Task: estimate the DFT (PBEsol) result for Pd1 Sb3 Ta2 in P-4m2, #115 (constrained to the Hf2PdSb3 lattice).
Answer: computed energy band gap 0.00 eV

Task: estimate the r2SCAN+D3(BJ)-ATM result for K3 Te4 V1 in I-43m, #217.
Answer: electron effective mass m* 0.85 m0

Q: What does HSE06+D3 give for C3H5AuClN in P21/m, #11?
A: The atomic volume is 12.9 A^3/atom.

Q: What does rVV10 give for C4H12Br4FeP in F-43m, #216 (+2% (001) biaxial strain, out-of-plane dimension fixed)?
A: The maximum atom-resolved spin moment is 3.680 μ_B, the energy difference ΔE with respect to the unstrained lattice is 0.821 meV atom⁻¹ and the average in-plane stress (tensile positive) is 0.413 GPa.

Q: What does DFT (PBEsol) give for Ge1 Hf1 O4 in Pc, #7?
A: The average distance from the Ge site to its 7 nearest neighbors is 2.091 angstrom.

Q: What does PBEsol+DMFT give for Co4 Pt1 W1 in F-43m, #216?
A: The computed energy band gap is 0.00 eV.

Q: What does DFT (PBEsol) give for Al1 Ba1 O4 Y1 in I4mm, #107?
A: The frequency of the lowest Γ-point optical mode (negative values denote imaginary frequencies) is 89.51 1/cm.

Task: estimate the EAM (force field) result for Al3 Co3 W2 in P4mm, #99 (remark: doubtful: it relaxed to a cell whose proportions differ from the given one's by over 8%).
Answer: bulk modulus K 139 GPa